Compound; Space group; Theory; Shortest Nb–Nb distance [angstrom]; First-neighbor distance r(Nb–Sn) [angstrom]; First-neighbor distance r(Sr–Sn) [angstrom]
SrNb6Sn6; P6/mmm; DFT-r2SCAN; 2.91; 2.94; 3.10